Calculated properties

bare Cu2O(111), C atom (bonded to H and 2 C; one of 5 alike) of intact adsorbed aniline, coverage 0.81 per nm²; PBEsol ΔSCF on r²SCAN+rVV10 geometries (remark: not checked against measurements; another termination may be more stable; the surface is metastable, as it has a lower form; includes a rearrangement of the slab; less sure, as electrons probably drifted into a level that the hole pulls down); C 1s binding energy shift referenced to the C bonded to H and 2 C in gas-phase C6H5NH2, average of 5 such atoms: -0.08 eV
clean GaN(10-10), C atom (bonded to 3 C) of intact adsorbed Pt(MeCp)Me3, surface coverage 1.01 nm⁻²; HSE06 ΔSCF on r²SCAN+rVV10 geometries (remark: not checked against measurements; partly dissociated, with a bond stretched by over 18%; at best metastable, as a reacted form is lower); core-level C 1s binding-energy shift (relative to C bonded to 3 C and Pt in gaseous Pt(MeCp)Me3): -1.13 eV
bare (110)-oriented tungsten surface, C atom (in C8H24N4Ta; bonded to 3 H and N; C-N 1.47 Å; one of 6 alike) of reacted Ta(NMe2)5 (split into C8H24N4Ta (on W) and C2H6N (on W)), surface coverage 0.88 nm⁻²; RPBE ΔSCF on r²SCAN+rVV10 geometries (remark: not checked against measurements; other products may be lower); C 1s binding energy plus the adsorbate-free surface's work function, minus the 1s binding energy of C bonded to 3 H and N in gas-phase Ta(NMe2)5: -0.62 eV
clean TiN(100), C atom (in C2H5; bonded to 3 H and C) of the adsorbed product of the step GaEt3 → GaEt2* + Et*, surface coverage 0.86 nm⁻²; r²SCAN ΔSCF on r²SCAN+rVV10 geometries (remark: not checked against measurements; the product may have lower forms); C 1s CLS (reference: C bonded to 3 H and C in gas-phase Et3Ga, work function φ of the adsorbate-free surface added): -2.46 eV; initial-state part of the C 1s shift (relative to C bonded to 3 H and C in gaseous GaEt3, after adding the adsorbate-free surface's work function): -0.35 eV; final-state (screening) part of the C 1s shift (relative to C bonded to 3 H and C in gaseous GaEt3, after adding the adsorbate-free surface's work function): -2.11 eV